| Compound | Space group | System | Functional | Remark | Static dielectric constant | experimental value |
|---|---|---|---|---|---|---|
| zincblende AlP | F$\bar{4}$3m, no. 216 | +0.75% [001] uniaxial strain | DFT-LDA | - | 10 | unstrained AlP (zincblende, F-43m): static permittivity 9.8 (298 K) |
| KSrCO3F | P-6m2 | - | GGA-PBE | - | 12 | - |
| rhombohedral K$_{4}$ZnSbAs | R3m, no. 160 | - | GGA-PBE | doubtful | 9 | - |
| GaInB2N4 | Cm | - | GGA-PBEsol | - | 14 | - |
| tetragonal K$_{3}$BrI$_{2}$ | P4/mmm, no. 123 | - | GGA-PBEsol | - | 10 | - |
| rhombohedral ScInGa$_{2}$O$_{6}$ | R3, no. 146 | under biaxial strain of +0.8% in the (0001) plane | GGA-PBE | - | 18 | - |
| monoclinic InAl$_{7}$N$_{8}$ | Pm, no. 6 | using the GaAl$_{7}$N$_{8}$ cell parameters | GGA-PBE | - | 9 | - |
| trigonal ScCuS$_{2}$ | P3m1, no. 156 | - | GGA-PBEsol | - | 20 | - |